Calculated properties

Compound	Symmetry	Case	Theory	Remark	Computed band gap [eV]	measured
In3Al2As5	I-4m2, #119	at the lattice parameters of In3Al2P5	PBEsol+D3(BJ)	-	0.85	-
MgCd4Te5	R3m, #160	+0.75% strain applied along the [1-100] axis	HSE06 hybrid DFT	-	1.69	-
NbRuPtPd	Pmmm	-	r2SCAN meta-GGA	-	0.00	-
Li4HF3	Pm-3m, #221	+1.5% shear, axes [110] and [001]	HSE06 hybrid DFT	-	8.60	-
Mo2RhPt	Pmmm, #47	-	HSE06 hybrid DFT	-	0.00	-
Te2As2Se	C2/m, #12	-	r2SCAN+rVV10	-	0.58	Te2As2Se (amorphous): optical gap = 0.89 eV (optical absorption edge)
BaAgO4	P-1, #2	-	LAK	-	1.16	-
MgZr2Rh	P4mm, #99	-	HISS	-	0.00	-
Sb2Se2Te	Cm, #8	-	HISS	-	0.70	-
Co3Ni	P-6m2, #187	-	r2SCAN meta-GGA	-	0.00	-
SiGeO4	P2_12_12, #18	-	GGA-PBEsol	-	3.34	-
Ga3AlN2P2	P3m1, #156	-	HSE06 hybrid DFT	-	0.00	-
NbNi	P2_1/m, #11	-	HSE06 hybrid DFT	-	0.00	-
Lu4CS3	I4/mmm	on the lattice of Sc4CS3	HSE06 hybrid DFT	-	0.00	-
Al2B2P3As	P3m1, #156	+3% shear, axes [0001] and [11-20]	r2SCAN+D3(BJ)	-	0.30	-
Al2B3As3Sb2	Imm2, #44	at 16 gigapascals	MS1	-	0.00	-
Au2AgGa2	P-3m1	-	HISS	doubtful: it relaxed to a cell whose proportions differ from the given one's by over 8%	0.00	-
Sr2GeSiN4	I-4	-	GLLB-SC	-	5.72	-
Mn3Co4Ge	I4/mmm, #139	+1.6% biaxial strain parallel to (100)	HISS	-	0.00	-
CaBiS2Br	C2/m, #12	+2% biaxial strain parallel to (010)	TASK	-	3.02	-
BaRa3Pd2O6	C2, #5	-	GAM	-	0.00	-
Mg2Zn3S3Te2	R3m, #160	-	HSE06 hybrid DFT	-	1.24	-
Li3Sc3Ag3Al2Ga	Imm2, #44	+0.5% biaxial strain parallel to (001)	DFT-LDA	-	0.00	-
ScZrIr2	Cmmm, #65	-	rev-vdW-DF2	-	0.00	-